Calculated properties

With r2SCAN, we obtain for BaCa(CO3)2 (P2_1/m) a powder SHG coefficient of 0.00 pm/V and a largest nonlinear optical coefficient d with fundamental and second harmonic polarised in the same direction of 0.00 pm/V.
Calculations on Mg2CdZn2Te5 (I-4m2) with r2SCAN yield a powder SHG coefficient of 26.8 pm/V, a largest nonlinear optical coefficient d with fundamental and second harmonic polarised in the same direction of 36.6 pm/V and a Miller's delta of 0.164 pm/V.
With r2SCAN, we obtain for LaY7O12 (I2_12_12_1) a powder SHG coefficient of 0.29 pm/V, a largest nonlinear optical coefficient d with fundamental and second harmonic polarised in the same direction of 0.40 pm/V and a Miller's delta of 0.013 pm/V.
Calculations on SrZnOS (P6_3mc) with r2SCAN yield a powder SHG coefficient of 1.78 pm/V, a largest nonlinear optical coefficient d with fundamental and second harmonic polarised in the same direction of 4.07 pm/V and a Miller's delta of 0.046 pm/V.
With r2SCAN, we obtain for KCu2NbS4 (Ama2) a powder SHG coefficient of 6.64 pm/V, a largest nonlinear optical coefficient d with fundamental and second harmonic polarised in the same direction of 9.39 pm/V and a Miller's delta of 0.103 pm/V.
With r2SCAN, we obtain for Sr2MgBiSb (Cmc21) a powder SHG coefficient of 19.5 pm/V, a largest nonlinear optical coefficient d with fundamental and second harmonic polarised in the same direction of 33.0 pm/V and a Miller's delta of 0.036 pm/V.
With r2SCAN, we obtain for BaSrCaSeO6 (F-43m) a powder SHG coefficient of 0.45 pm/V, a largest nonlinear optical coefficient d with fundamental and second harmonic polarised in the same direction of 0.62 pm/V, an optical refractive index of 1.931 and a Miller's delta of 0.022 pm/V.
With r2SCAN, we obtain for ZnHfN2 (P3m1) a powder SHG coefficient of 8.75 pm/V, a largest nonlinear optical coefficient d with fundamental and second harmonic polarised in the same direction of 12.6 pm/V and a Miller's delta of 0.032 pm/V.